First-principles data

aqueous equilibrium [NbO(OH)4(H2O)]⁻ + C6H6O2 ⇌ [NbO(C6H4O2)(OH)2(H2O)]⁻ + 2 H2O, ligand, in any protonation state: catecholate by r²SCAN-D4/SMD//B3LYP-D4 with no outer waters (remark: not checked against measurements, and ωB97M-V/SMD's mean absolute error on binding constants is 8.1 log units) -> common logarithm of the reaction equilibrium constant at 25 °C 10.4
ligand exchange [Si(C2HO4)(OH)3(H2O)] + C2H2O4 → [Si(C2O4)2(H2O)2] + 2 H2O in water, ligand, in any protonation state: oxalate by r²SCAN-D4/SMD//B3LYP-D4 with no outer waters (remark: not checked against measurements, and ωB97M-V/SMD's mean absolute error on binding constants is 8.1 log units) -> common logarithm of the reaction equilibrium constant at 25 °C -0.3
the aqueous equilibrium [TiOF(OH)3]²⁻ + HF ⇌ [TiOF2(OH)2]²⁻ + H2O by ωB97M-V/SMD//B3LYP-D4 with 12 explicit outer waters plus a DLPNO-CCSD(T) correction found without them (remark: not checked against measurements, and ωB97M-V/SMD's mean absolute error on binding constants is 1.8 log units) -> common logarithm of the reaction equilibrium constant at 25 °C 8.4
substitution of H4SiO4 for H2O in aqueous [Ti(H3SiO4)(OH)(H2O)4]²⁺ to form [Ti(H3SiO4)2(H2O)4]²⁺, ligand, in any protonation state: silicate by r²SCAN-D4/SMD//B3LYP-D4 with no outer waters (remark: not checked against measurements, and ωB97M-V/SMD's mean absolute error on binding constants is 8.1 log units) -> common logarithm of the reaction equilibrium constant at 25 °C 0.0
ligand exchange [Ti(OH)4(H2O)2] + C3H6O3 → [Ti(C3H4O3)(OH)2(H2O)2] + 2 H2O in water, ligand, in any protonation state: L-lactate by r²SCAN-D4/SMD//B3LYP-D4 with 12 explicit outer waters (remark: not checked against measurements, and ωB97M-V/SMD's mean absolute error on binding constants is 1.8 log units) -> common logarithm of the reaction equilibrium constant at 25 °C 14.0
aqueous equilibrium [Zr(OH)2(H2O)6]²⁺ + NO3⁻ + H⁺ ⇌ [Zr(NO3)(OH)(H2O)5]²⁺ + 2 H2O, ligand, in any protonation state: nitrate by DLPNO-CCSD(T)/CBS//B3LYP-D4 plus ωB97M-V/SMD solvation with no outer waters and a literature proton hydration energy (remark: not checked against measurements, and ωB97M-V/SMD's mean absolute error on binding constants is 8.1 log units) -> common logarithm of the reaction equilibrium constant at 25 °C 5.5
ligand exchange [Ti(OH)4(H2O)2] + C6H9N3O2 → [Ti(C6H8N3O2)(OH)3] + 3 H2O in water, ligand, in any protonation state: L-histidinate by ωB97M-V/SMD//B3LYP-D4 with no outer waters (remark: not checked against measurements, and ωB97M-V/SMD's mean absolute error on binding constants is 8.1 log units) -> common logarithm of the reaction equilibrium constant at 25 °C 13.3, standard Gibbs free energy change for the reaction at 25 °C -75.9 kJ/mol
the aqueous equilibrium [MoO2(OH)2(H2O)] + C6H6O ⇌ [MoO2(C6H5O)(OH)(H2O)2], ligand, in any protonation state: phenolate by ωB97M-V/SMD//B3LYP-D4 with 12 explicit outer waters plus a DLPNO-CCSD(T) correction found without them (remark: not checked against measurements, and ωB97M-V/SMD's mean absolute error on binding constants is 1.8 log units) -> common logarithm of the reaction equilibrium constant at 25 °C 4.0
aqueous equilibrium [WO3(OH)]⁻ + C2H2O4 ⇌ [WO2(C2O4)(OH)(H2O)]⁻, ligand, in any protonation state: oxalate by ωB97M-V/SMD//B3LYP-D4 with no outer waters (remark: not checked against measurements, and ωB97M-V/SMD's mean absolute error on binding constants is 8.1 log units) -> common logarithm of the reaction equilibrium constant at 25 °C 10.6, standard Gibbs free energy change for the reaction at 25 °C -60.5 kJ/mol
the aqueous equilibrium [VOF2(H2O)3]⁺ + HF ⇌ [VOF2(HF)(H2O)2]⁺ + H2O by ωB97M-V/C-PCM//B3LYP-D4 with no outer waters (remark: not checked against measurements, and ωB97M-V/SMD's mean absolute error on binding constants is 8.1 log units) -> common logarithm of the reaction equilibrium constant at 25 °C -4.4
the aqueous equilibrium [Ti(OH)4(H2O)2] + HCO3⁻ + H⁺ ⇌ [Ti(HCO3)(OH)3(H2O)2] + H2O, ligand, in any protonation state: carbonate by LC-ωPBE-D3(BJ)/SMD//B3LYP-D4 with no outer waters and a literature proton hydration energy (remark: not checked against measurements, and ωB97M-V/SMD's mean absolute error on binding constants is 8.1 log units) -> common logarithm of the reaction equilibrium constant at 25 °C 10.4
reaction [TaO(OH)3(H2O)2] + H2O2 ⇌ [Ta(O2)(OH)3(H2O)2] + H2O in aqueous solution, ligand, in any protonation state: peroxide by ωB97M-V/SMD//B3LYP-D4 with 12 explicit outer waters plus a DLPNO-CCSD(T) correction found without them (remark: not checked against measurements, and ωB97M-V/SMD's mean absolute error on binding constants is 1.8 log units) -> common logarithm of the reaction equilibrium constant at 25 °C 2.6
complexation of [VO2Cl(H2O)3] by Cl⁻ in water that consumes H⁺ and yields [VOCl2(OH)(H2O)2] plus H2O by LC-ωPBE-D3(BJ)/SMD//B3LYP-D4 with no outer waters and a literature proton hydration energy (remark: not checked against measurements, and ωB97M-V/SMD's mean absolute error on binding constants is 8.1 log units) -> common logarithm of the reaction equilibrium constant at 25 °C 5.2
ligand exchange between [SiO(OH)3]⁻ and C2H5NO2 yielding [Si(C2H3NO2)(OH)3]⁻ and H2O in aqueous solution, ligand, in any protonation state: acetohydroxamate by ωB97M-V/C-PCM//B3LYP-D4 with no outer waters (remark: not checked against measurements, and ωB97M-V/SMD's mean absolute error on binding constants is 8.1 log units) -> common logarithm of the reaction equilibrium constant at 25 °C 6.1
the aqueous equilibrium [Ti(OH)4(H2O)2] + C6H8O7 ⇌ [Ti(C6H5O7)(OH)(H2O)2] + 3 H2O, ligand, in any protonation state: citrate by r²SCAN-D4/SMD//B3LYP-D4 with no outer waters (remark: not checked against measurements, and ωB97M-V/SMD's mean absolute error on binding constants is 8.1 log units) -> common logarithm of the reaction equilibrium constant at 25 °C 13.4
aqueous ligand exchange reaction [Sn(OH)6]²⁻ + HF → [SnF(OH)5]²⁻ + H2O by ωB97M-V/SMD//B3LYP-D4 with 12 explicit outer waters plus a DLPNO-CCSD(T) correction found without them (remark: not checked against measurements, and ωB97M-V/SMD's mean absolute error on binding constants is 1.8 log units) -> common logarithm of the reaction equilibrium constant at 25 °C 6.8
aqueous equilibrium [MoO3Cl]⁻ + Cl⁻ + H2O + H⁺ ⇌ [MoO2Cl2(OH)(H2O)]⁻ by LC-ωPBE-D3(BJ)/SMD//B3LYP-D4 with no outer waters and a literature proton hydration energy (remark: not checked against measurements, and ωB97M-V/SMD's mean absolute error on binding constants is 8.1 log units) -> common logarithm of the reaction equilibrium constant at 25 °C 2.5
ligand exchange between [MoO3(OH)]⁻ and C2H5NO2 yielding [MoO3(C2H4NO2)]⁻ and H2O in aqueous solution, ligand, in any protonation state: acetohydroxamate by ωB97M-V/SMD//B3LYP-D4 with no outer waters (remark: not checked against measurements, and ωB97M-V/SMD's mean absolute error on binding constants is 8.1 log units) -> common logarithm of the reaction equilibrium constant at 25 °C 2.1, standard Gibbs free energy change for the reaction at 25 °C -11.8 kJ/mol
reaction [VO(OH)3] + C2H4O2 ⇌ [VO(C2H3O2)(OH)2(H2O)] in aqueous solution, ligand, in any protonation state: acetate by ωB97M-V/SMD//B3LYP-D4 with 12 explicit outer waters (remark: not checked against measurements, and ωB97M-V/SMD's mean absolute error on binding constants is 1.8 log units) -> common logarithm of the reaction equilibrium constant at 25 °C -2.1, standard Gibbs free energy change for the reaction at 25 °C 11.9 kJ/mol
ligand exchange between [TaO(OH)4(H2O)]⁻ and H3PO4 yielding [Ta(HPO4)(OH)4(H2O)]⁻ and H2O in aqueous solution, ligand, in any protonation state: phosphate by ωB97M-V/SMD//B3LYP-D4 with no outer waters (remark: not checked against measurements, and ωB97M-V/SMD's mean absolute error on binding constants is 8.1 log units) -> common logarithm of the reaction equilibrium constant at 25 °C 12.7, standard Gibbs free energy change for the reaction at 25 °C -72.4 kJ/mol
complexation reaction [MoO4]²⁻ + C6H5NO2 = [MoO3(C6H4NO2)(OH)]²⁻ in water, ligand, in any protonation state: picolinate by PBE0-D3(BJ)/SMD//B3LYP-D4 with 12 explicit outer waters (remark: not checked against measurements, and ωB97M-V/SMD's mean absolute error on binding constants is 1.8 log units) -> common logarithm of the reaction equilibrium constant at 25 °C -3.4
complexation reaction [WOF6]²⁻ + HF = [WF7(OH)]²⁻ in water by ωB97M-V/SMD//B3LYP-D4 with 12 explicit outer waters (remark: not checked against measurements, and ωB97M-V/SMD's mean absolute error on binding constants is 1.8 log units) -> common logarithm of the reaction equilibrium constant at 25 °C -14.5, standard Gibbs free energy change for the reaction at 25 °C 82.6 kJ/mol
ligand exchange between [VOF3(OH)(H2O)]⁻ and HF yielding [VOF4(H2O)]⁻ and H2O in aqueous solution by r²SCAN-D4/SMD//B3LYP-D4 with 12 explicit outer waters (remark: not checked against measurements, and ωB97M-V/SMD's mean absolute error on binding constants is 1.8 log units) -> common logarithm of the reaction equilibrium constant at 25 °C 3.4
ligand exchange [VO(O2)(OH)(H2O)3] + H2O2 → [VO(HO2)(O2)(H2O)] + 3 H2O in water, ligand, in any protonation state: peroxide by PBE0-D3(BJ)/SMD//B3LYP-D4 with no outer waters (remark: not checked against measurements, and ωB97M-V/SMD's mean absolute error on binding constants is 8.1 log units) -> common logarithm of the reaction equilibrium constant at 25 °C 9.7
reaction [B(OH)3] + HF ⇌ [BF(OH)2] + H2O in aqueous solution by ωB97M-V/C-PCM//B3LYP-D4 with no outer waters (remark: not checked against measurements, and ωB97M-V/SMD's mean absolute error on binding constants is 8.1 log units) -> common logarithm of the reaction equilibrium constant at 25 °C 1.8
reaction [MoOF(OH)2(H2O)2] + HF ⇌ [MoOF2(OH)(H2O)2] + H2O in aqueous solution by ωB97M-V/C-PCM//B3LYP-D4 with no outer waters (remark: not checked against measurements, and ωB97M-V/SMD's mean absolute error on binding constants is 8.1 log units; a structure keeps a stray imaginary mode) -> common logarithm of the reaction equilibrium constant at 25 °C 4.9
the aqueous equilibrium [Zr(OH)4(H2O)2] + NO3⁻ + H⁺ ⇌ [Zr(NO3)(OH)3(H2O)2] + H2O, ligand, in any protonation state: nitrate by PBE0-D3(BJ)/SMD//B3LYP-D4 with 12 explicit outer waters (remark: not checked against measurements, and ωB97M-V/SMD's mean absolute error on binding constants is 1.8 log units) -> common logarithm of the reaction equilibrium constant at 25 °C 0.9
aqueous equilibrium [TiO(H2O)5]²⁺ + NO3⁻ + H⁺ ⇌ [Ti(NO3)(OH)(H2O)4]²⁺ + H2O, ligand, in any protonation state: nitrate by ωB97M-V/SMD//B3LYP-D4 with 12 explicit outer waters (remark: not checked against measurements, and ωB97M-V/SMD's mean absolute error on binding constants is 1.8 log units) -> common logarithm of the reaction equilibrium constant at 25 °C -5.8, standard Gibbs free energy change for the reaction at 25 °C 33.0 kJ/mol
complexation reaction [WO4]²⁻ + C2H5NO2 = [WO3(C2H4NO2)(OH)]²⁻ in water, ligand, in any protonation state: glycinate by DLPNO-CCSD(T)/CBS//B3LYP-D4 plus ωB97M-V/SMD solvation with no outer waters (remark: not checked against measurements, and ωB97M-V/SMD's mean absolute error on binding constants is 8.1 log units) -> common logarithm of the reaction equilibrium constant at 25 °C -0.9
reaction [TaO(OH)3(H2O)2] + H3PO4 ⇌ [Ta(HPO4)(OH)3(H2O)2] + H2O in aqueous solution, ligand, in any protonation state: phosphate by ωB97M-V/SMD//B3LYP-D4 with no outer waters (remark: not checked against measurements, and ωB97M-V/SMD's mean absolute error on binding constants is 8.1 log units) -> common logarithm of the reaction equilibrium constant at 25 °C 8.0, standard Gibbs free energy change for the reaction at 25 °C -45.5 kJ/mol
the aqueous equilibrium [SbF(OH)3]⁻ + HF ⇌ [SbF2(OH)2]⁻ + H2O by PBE0-D3(BJ)/SMD//B3LYP-D4 with no outer waters (remark: not checked against measurements, and ωB97M-V/SMD's mean absolute error on binding constants is 8.1 log units) -> common logarithm of the reaction equilibrium constant at 25 °C 9.7
reaction [Sb(OH)3] + C3H4O4 ⇌ [Sb(C3H2O4)(OH)(H2O)2] in aqueous solution, ligand, in any protonation state: malonate by PBE0-D3(BJ)/SMD//B3LYP-D4 with 12 explicit outer waters (remark: not checked against measurements, and ωB97M-V/SMD's mean absolute error on binding constants is 1.8 log units) -> common logarithm of the reaction equilibrium constant at 25 °C 1.5